Simulation summary

According to PBEsol, SiPd [P6$_{3}$/mmc] (remark: doubtful) has a mean carrier speed at the Fermi energy of 7.376 10⁵ m/s.

At the r2SCAN level, TlHg$_{3}$ [Pm-3m] (on the lattice of MgHg3) (remark: doubtful) shows a mean carrier speed at the Fermi energy of 14.01 10⁵ m/s.

According to LDA, B2 AuZn [Pm-3m] (remark: doubtful) has a mean carrier speed at the Fermi energy of 14.84 10⁵ m/s.

According to r2SCAN, In$_{2}$NSb [R3m] (+0.75% uniaxial strain along [11-20]) (remark: doubtful) has a mean carrier speed at the Fermi energy of 4.904 10⁵ m/s.

According to rev-vdW-DF2, bcc In (remark: doubtful) has a mean carrier speed at the Fermi energy of 14.35 10⁵ m/s.

At the rSCAN level, Nb$_{3}$Sn [Pm-3m] (remark: doubtful) shows a mean carrier speed at the Fermi energy of 3.035 10⁵ m/s.

According to WC, TaTiN$_{2}$ [P4/mmm] has a mean carrier speed at the Fermi energy of 9.023 10⁵ m/s.

At the PW91 level, V$_{2}$CSi [R-3m] shows a mean carrier speed at the Fermi energy of 2.810 10⁵ m/s.

According to LDA (VWN), B2 AuMg (remark: doubtful) has a mean carrier speed at the Fermi energy of 13.47 10⁵ m/s.

At the PBE level, AuIn [P4/mmm] (+3% uniaxial strain along [001]) (remark: doubtful) shows a mean carrier speed at the Fermi energy of 11.07 10⁵ m/s.

According to PW91, CuTlO$_{2}$ [P4/mmm] (at 12 GPa, started as P4/mmm) has a mean carrier speed at the Fermi energy of 5.578 10⁵ m/s.

At the LDA level, PdTe$_{2}$ [P-3m1] (remark: doubtful) shows a mean carrier speed at the Fermi energy of 6.087 10⁵ m/s.

According to PBEsol, NiAs-type ZrTe (remark: doubtful) has a mean carrier speed at the Fermi energy of 3.117 10⁵ m/s.

According to PBEsol, PtNiS$_{2}$ [Pmmm] (-3% biaxial strain in the (001) plane) (remark: doubtful) has a mean carrier speed at the Fermi energy of 2.991 10⁵ m/s.

At the PBE level, TlAuNP [R3m] (at 3 GPa) (remark: doubtful) shows a mean carrier speed at the Fermi energy of 5.585 10⁵ m/s.

According to PBEsol, HfSiGe$_{2}$ [R3m] has a mean carrier speed at the Fermi energy of 2.152 10⁵ m/s.